First-principles data

When Hg2Ge2P3As [No. 5] is calculated with PET-OMat-S (machine-learned potential), the lowest optical phonon frequency at Γ (imaginary shown as negative) is 33.45 cm-1. We ran PBEsol on scandium niobate (ScNbO4) [No. 216] and found that its lowest optical phonon frequency at Γ (imaginary shown as negative) is 47.80 cm-1, its direction-averaged optical dielectric constant is 2.558, its orientationally averaged refractive index in the long-wavelength limit is 1.599 and its birefringence Δn (n_e − n_o) is 0.000. We ran r2SCAN on NbCrN [P4/nmm] (+1.5% shear strain between [100] and [001]) and found that its lowest optical phonon frequency at Γ (imaginary shown as negative) is 142.0 cm-1. We ran LDA on delafossite silver indium oxide (uniaxial strain ε = -1.2% along [1-100]) and found that its lowest optical phonon frequency at Γ (imaginary shown as negative) is 78.15 cm-1. We ran PBEsol on LiIrSe2 [No. 166] (under biaxial strain of +3% in the (11-20) plane) and found that its lowest optical phonon frequency at Γ (imaginary shown as negative) is -64.26 cm-1. We ran HSE06 on LaLuZrGa2 [No. 119] and found that its lowest optical phonon frequency at Γ (imaginary shown as negative) is 86.32 cm-1. When Ti2Pt2NiCuAl2 [No. 115] (uniaxial strain ε = -2% along [001]) is calculated with MACE-MPA-0 (machine-learned potential), the lowest optical phonon frequency at Γ (imaginary shown as negative) is -66.52 cm-1. We ran r2SCAN on Cd2Sn2AsSb3 [C2] (-1.5% uniaxial strain along [100]) and found that its lowest optical phonon frequency at Γ (imaginary shown as negative) is 35.36 cm-1. When BiSbS3 [No. 11] is calculated with PET-OMAD-S (machine-learned potential), the lowest optical phonon frequency at Γ (imaginary shown as negative) is 20.51 cm-1. We ran PBEsol+SOC on Nb2Tl [I4/mmm] and found that its lowest optical phonon frequency at Γ (imaginary shown as negative) is 132.3 cm-1. When CaZr2TeO8 [No. 65] (under biaxial strain of +3% in the (001) plane, other dimensions fixed) is calculated with HSE06, the lowest optical phonon frequency at Γ (imaginary shown as negative) is 85.36 cm-1. We ran SevenNet-l3i5 (machine-learned potential) on MgHfAg4 [No. 65] (at p = 1.5 GPa) and found that its lowest optical phonon frequency at Γ (imaginary shown as negative) is -26.29 cm-1. When Mn2RhIn [No. 216] is calculated with PET-OMat-S (machine-learned potential) (remark: not the ground state), the lowest optical phonon frequency at Γ (imaginary shown as negative) is 141.7 cm-1. We ran HSE06 on SrCdSi [No. 194] (constrained to the SrAgSi lattice) and found that its lowest optical phonon frequency at Γ (imaginary shown as negative) is 69.65 cm-1. We ran SevenNet-0 (machine-learned potential) on MgAu2ZnAl [No. 156] and found that its lowest optical phonon frequency at Γ (imaginary shown as negative) is 45.83 cm-1. We ran r²SCAN+rVV10 on SnZr2Se3Te3 [No. 8] and found that its lowest optical phonon frequency at Γ (imaginary shown as negative) is 38.69 cm-1.